First-principles data

Within DFT (PBEsol), TaNb3 (P2/m) (on the lattice of TaMo3) is found to have a total EPC strength λ of 1.062 and a conduction-electron mean free path at 300 K of 3.447 nm. hexagonal CGeV2 (P6_3/mmc) (sheared by +3.38% between the [1-100] and [11-20] axes) was studied in DFT (PBEsol), where its total EPC strength λ equals 0.424 and its conduction-electron mean free path at 300 K equals 5.070 nm. Within DFT (PBEsol), orthorhombic AlLaZn (Imm2) is found to have a total EPC strength λ of 0.338 and a conduction-electron mean free path at 300 K of 7.956 nm. cubic MgRh4Sc (F-43m) (in the MgLaRh4 lattice) was studied in DFT (PBEsol), where its total EPC strength λ equals 0.722 and its conduction-electron mean free path at 300 K equals 2.706 nm.